{"formula": "Al5PNAsSb2", "sg": "Cm", "xc": "SevenNet-0 (machine-learned potential)", "remark": "doubtful: the cell and its end members may not have kept one structure", "E_mix (ref. Al₅P₂AsSb₂ and Al₅N₂AsSb₂, both Imm2) [meV/atom]": 32.10}